Calculated properties

Task: estimate the LAK on r2SCAN geometries result for a Ga atom (with a share of the trapped electrons; neighbours O at 1.86, 1.88 and 1.91 Å; nearest metal Ga at 2.43 Å; 3.22 Å from the defect) at an O vacancy holding one H (charge -1; as H on metal; the missing O was bonded to 3 Ga; nearest metals Ga at 1.9 Å, Ga at 2.0 Å, Ga at 2.6 Å, Ga at 3.2 Å and Ga at 3.4 Å) in amorphous In-Ga-O with In:Ga = 1:5 (remark: such values missed their lab check; a learned potential made the glass; metals trap two of the electrons, and in HSE06 such forms are almost never as stable as charge +1; the sign means little, as η is near 1).
Answer: ⁷¹Ga NMR quadrupolar coupling parameter C_Q -26.4 MHz and asymmetry parameter of the nuclear quadrupole interaction 0.93

Q: What does r2SCAN+rVV10 give for Mo(CO)6 adsorbed on a full inhibitor layer of trichloro(propyl)silane (bound by Si(nPr)Cl3 + H* → SiC3H7Cl2* + HCl; 2.7 per nm²) on amorphous Al2O3 with 7.2 OH/nm² (1.11 nm² supercell) (remark: one patch of a glass that a learned potential made; the slab has a lower form)?
A: The shortest distance from the molecule's O to the surface's H is 2.32 Å, the vertical distance of the precursor's Mo above the undisturbed layer's highest heavy atom is -0.5 Å and the net QTAIM (Bader) charge of the adsorbed species is -0.03 e.

Q: What does a mean-field microkinetic model on optB88-vdW//rev-vdW-DF2 (worse than guessing on published processes) give for TiAl thermal ALD (Ti(CH3CH(CH3)O)4/purge/AlI3/purge/H2/purge) on γ-TiAl(110) with Al termination (doses: 10 Pa for 2 s then 100 Pa for 10 s then 100 Pa for 10 s, with 5 s purges) (remark: this model missed its lab check; the model has no sink for the precursor's carbon, so any that stays limits growth; saturation is unsure, as dense layers rebuild the surface; etching; that may be false, as this functional puts deposition too far uphill; the amount may depend on the film's assumed reach)?
A: The net growth per cycle of aluminum at a deposition temperature of 400 °C is -7.5 atoms/nm² and the net growth per cycle of titanium at a deposition temperature of 400 °C is -7.5 atoms/nm².

Q: What does RPBE//rev-vdW-DF2 give for cyclo[CCCCHCHCH]* → CCHCHCHCC* on Ru(10-15) (remark: no saddle, as the path falls straight to the products)?
A: The Ea along the proposed path (from the adsorbed reactant) is 0.48 eV.